Simulation summary

Crystal	Space group	System	Method	Result
SrYAl4	F-43m, cubic	+1% isotropic strain within the (110) plane	r2SCAN	DOS near EF (about ±0.2 eV) 0.541 states/eV per atom; elastic strain energy 1.928 meV/atom; mean in-plane stress (negative in compression) 1.398 GPa
HfZrSbP	R3m, rhombohedral	-	r2SCAN	DOS near EF (about ±0.2 eV) 0.118 states/eV per atom